First-principles data

crystal & space group & system & theory & result \\
\hline
GaIn$_{3}$Mg$_{2}$O$_{8}$ & R$\bar{3}$m & biaxial ε$_{∥}$ = -1.2%, (11$\bar{2}$0) plane & HSE & calculated bandgap energy 3.71 eV \\
AlAgTe$_{2}$ & Pmn2$_{1}$ & biaxial ε$_{∥}$ = -0.8%, (100) plane & rev-vdW-DF2 & density of states N(E) averaged over approximately E$_{F}$ ± 0.2 eV 0.036 states/eV per atom; total energy per atom referenced to zero strain 0.819 meV per atom; average of the two in-plane principal stresses (tension taken as positive) -0.495 GPa \\